Simulation summary

Crystal	Symmetry	Method	Result
Rh3PtGa	C2/c	DFT (r2SCAN)	unscreened plasma energy of free electrons 2.99 eV; least unscreened plasma energy over polarisations 2.71 eV; plasmonic quality −ε1/ε2 at 633 nm 0.55; sunlight absorbed by an opaque piece 28 %; daylight through a 10 nm film 14 %; width of hyperbolic range 0.00 eV
Nb$_3$SCl$_7$	#156	r2SCAN+rVV10 shifted to the HSE06 gap	calculated onset above band gap 0.00 eV; onset of direct absorption at 10 per μm 1.88 eV; direct absorption at 589 nm 12 per μm; efficiency of an ideal solar cell 0.5 μm thick by direct absorption 28.0 %
HgTlSbS$_3$	#11	r2SCAN+rVV10	electron effective mass 0.36 electron masses
Na2Ni3Se4	Fmmm	DFT (r2SCAN)	field gradient Vzz (Na) 0.33 ×10²¹ V/m²; field gradient's asymmetry (Na) 0.52; quadrupole coupling size (Na) 0.820 MHz; highest NQR line (Na) 0.428 MHz; field gradient Vzz (Se) -4.00 ×10²¹ V/m²; field gradient's asymmetry (Se) 0.13
ZnRuCa$_4$	#15	DFT (r2SCAN)	field gradient Vzz (Ru) -10.0 ×10²¹ V/m²; field gradient's asymmetry (Ru) 0.13; quadrupole coupling size (Ru) 111 MHz; highest NQR line (Ru) 33.2 MHz; field gradient Vzz (Zn) 1.08 ×10²¹ V/m²; field gradient's asymmetry (Zn) 0.04
CaV2O6	C222	DFT (r2SCAN)	distance to the next valence band 0.02 eV
Zn$_4$TeSe$_3$	#160	hybrid DFT (HSE06)	calculated least direct gap 1.52 eV; calculated band gap with spin-orbit coupling 1.22 eV; calculated least direct gap with spin-orbit coupling 1.22 eV
Sn$_2$ScNaF$_8$	#2	r2SCAN+rVV10	calculated band gap 4.41 eV